Formula & Symmetry & Method & Maximum local moment m_max [μB] & Saturation magnetic polarisation J_s [T] & Absolute spin polarisation at the Fermi level [%] & Energetic preference for ferromagnetism over the lowest-lying alternative ordering [meV per magnetic atom] \\
\hline
Co9MnLu6Si2 & P-3m1 & r²SCAN & 2.88 & 0.42 & 22 & 10 \\